Computed values

* YRbOTe (Pmm2), -2.25% equibiaxial strain in (001): GGA-PBE strain energy 4.099 meV per atom, mean in-plane stress (negative in compression) -0.871 GPa
* Cd2PCl, sheet, +1.6% uniaxial strain in its plane, at right angles to a shortest lattice vector: PBE+D3 strain energy 1.023 meV per atom, uniaxial stress as force per unit width (positive for tension) 0.518 N/m